Task: estimate the r²SCAN result for HfZrNi2Pd2In2 (P-4m2).
Answer: optical dielectric constant (real part, 633 nm) 1.6 and ε<sub>2</sub> at 633 nm 15

Q: What does r²SCAN give for the iron germanide Fe<sub>2</sub>Ge<sub>3</sub> (R-3c, #167)?
A: The optical dielectric constant (real part, 633 nm) is 20 and the ε<sub>2</sub> at 633 nm is 25.

Q: What does r²SCAN give for intermetallic YPt<sub>3</sub>Sn (I4mm, #107)?
A: The optical dielectric constant (real part, 633 nm) is 0.67 and the ε<sub>2</sub> at 633 nm is 23.

Q: What does r²SCAN give for SrCu4Al8 (I4/mmm)?
A: The optical dielectric constant (real part, 633 nm) is -5.3 and the ε<sub>2</sub> at 633 nm is 36.

Task: estimate the r²SCAN result for the niobium nickel boride Nb<sub>2</sub>NiB<sub>2</sub> (Cmmm, #65).
Answer: optical dielectric constant (real part, 633 nm) 7.4 and ε<sub>2</sub> at 633 nm 23

Q: What does r²SCAN give for the calcium lanthanum nickel antimonide CaLaNi<sub>2</sub>Sb<sub>2</sub> (P6<sub>3</sub>/mmc, #194)?
A: The optical dielectric constant (real part, 633 nm) is -0.09 and the ε<sub>2</sub> at 633 nm is 13.

Task: estimate the r²SCAN result for ZrRh2Pd (P4/mmm).
Answer: optical dielectric constant (real part, 633 nm) 10 and ε<sub>2</sub> at 633 nm 17

Task: estimate the r²SCAN result for intermetallic YCuGa (P-6m2, #187).
Answer: optical dielectric constant (real part, 633 nm) -6.1 and ε<sub>2</sub> at 633 nm 14

Task: estimate the r²SCAN result for intermetallic MnNiPtZn (I-4m2, #119).
Answer: optical dielectric constant (real part, 633 nm) -6.0 and ε<sub>2</sub> at 633 nm 35

Task: estimate the r²SCAN result for intermetallic Rh<sub>2</sub>PdPt<sub>3</sub> (P4/mmm, #123).
Answer: optical dielectric constant (real part, 633 nm) -26 and ε<sub>2</sub> at 633 nm 24

Q: What does r2SCAN+rVV10 give for La<sub>6</sub>Ge<sub>3</sub>TeSe<sub>2</sub> (C2/m, #12)?
A: The optical dielectric constant (real part, 633 nm) is 5.3 and the ε<sub>2</sub> at 633 nm is 7.5.

Task: estimate the r²SCAN result for La<sub>6</sub>N<sub>5</sub>S (C2/m, #12).
Answer: optical dielectric constant (real part, 633 nm) 6.7 and ε<sub>2</sub> at 633 nm 2.7

Task: estimate the r²SCAN result for intermetallic Mg<sub>8</sub>Ni<sub>2</sub>Pd (C2/m, #12).
Answer: optical dielectric constant (real part, 633 nm) -8.6 and ε<sub>2</sub> at 633 nm 22

Q: What does r²SCAN give for the strontium calcium gallium germanide Sr<sub>2</sub>CaGa<sub>2</sub>Ge<sub>2</sub> (Immm, #71)?
A: The optical dielectric constant (real part, 633 nm) is 12 and the ε<sub>2</sub> at 633 nm is 13.

Task: estimate the r²SCAN result for intermetallic Sc<sub>4</sub>Co<sub>3</sub>Ga (P4/mmm, #123).
Answer: optical dielectric constant (real part, 633 nm) 7.4 and ε<sub>2</sub> at 633 nm 12

Task: estimate the r²SCAN result for Y<sub>6</sub>CO<sub>2</sub>N<sub>2</sub> (C2/m, #12).
Answer: optical dielectric constant (real part, 633 nm) 0.50 and ε<sub>2</sub> at 633 nm 5.7